With r2SCAN+rVV10, we obtain for Mn2Zn3Sb4 (P3m1) a crystal density of 6.40 g/cm^3, a formation energy ΔEcp relative to the most competing phases of 60 meV atom⁻¹, a crystal binding energy relative to isolated atoms of 2.65 eV atom⁻¹ and a DOS(EF) of 0.29 per eV per atom.

With r2SCAN, we obtain for Ba2Ge2Bi (P21/c) a crystal density of 5.59 g/cm^3, a formation energy ΔEcp relative to the most competing phases of 31 meV atom⁻¹ and a crystal binding energy relative to isolated atoms of 3.61 eV atom⁻¹.

With r2SCAN, we obtain for GaAl2BN4 (No. 7) a crystal density of 3.91 g/cm^3, a formation energy ΔEcp relative to the most competing phases of 79 meV atom⁻¹, a crystal binding energy relative to isolated atoms of 5.67 eV atom⁻¹ and a DOS(EF) of 0.03 per eV per atom.

Calculations on Y2Sc2ZrP3 (No. 164) with r2SCAN+rVV10 (remark: the magnetic order is undecided) yield a maximum magnetic moment on an individual atom of 0.13 μ_B, a μ_0M_s of 0.06 T and an abs((N_↑ − N_↓)/(N_↑ + N_↓)) at EF of 20 %.

Calculations on ordered InTe0.5Se2.5 (No. 1) with r2SCAN+rVV10 yield an atomic volume of 29.8 A^3/atom.

Calculations on SrCuScF6 (P-1) with r2SCAN yield an atomic volume of 14.0 A^3/atom.

With rev-vdW-DF2, we obtain for 1T-titanium ditelluride a magnetization M of 0.00 μB/atom.

With r2SCAN+DMFT at 600 K with a fixed double counting, paramagnetic, we obtain for Y2NbPd9 (No. 123) a paramagnetic DMFT band gap of 0.0 eV.

Calculations on SrIrO4 (No. 13) with r2SCAN yield an E_f of -1.59 eV atom⁻¹.

Calculations on thulium sesquisulfide (No. 193) with r2SCAN yield an E_f of -2.26 eV atom⁻¹.

With r2SCAN, we obtain for InZr3N5 (Cmcm) an atomic volume of 12.4 A^3/atom.

With r2SCAN+rVV10, we obtain for LaCuSiTe4 (No. 23) an atomic volume of 29.6 A^3/atom.

With PBEsol, we obtain for Ca2NiRh5B2 (No. 127) a crystal density of 8.42 g/cm^3, a formation energy ΔEcp relative to the most competing phases of 88 meV atom⁻¹ and a DOS(EF) of 0.79 per eV per atom.

Calculations on KTlBiF6 (No. 143) with G₀W₀@HSE06 yield a min. Eg^dir (G0W0, HSE06 start) of 5.82 eV and an excess of the smallest direct quasiparticle bandgap over the fundamental one in one-shot GW from HSE06 of 0.39 eV.

With r2SCAN+U, we obtain for InTiF4 (No. 15) an E_f of -3.08 eV atom⁻¹.

With r2SCAN, we obtain for Ti2NbAl2 (No. 11) a maximum magnetic moment on an individual atom of 0.80 μ_B, a μ_0M_s of 0.00 T, an abs((N_↑ − N_↓)/(N_↑ + N_↓)) at EF of 3 % and a magnetic energy difference ΔE = E_other − EFM (lowest-energy other order) of -19 meV per magnetic atom.